Calculated properties

Calculations on O substituting for N (site 5 of 6) in HfNb3Mo2N6 (P3m1) (16.7% O) with r²SCAN (remark: doubtful: the result may have an error that comes from the set-up or the analysis) yield a mean distance between the dopant and its 6 nearest neighbours of 2.449 angstrom.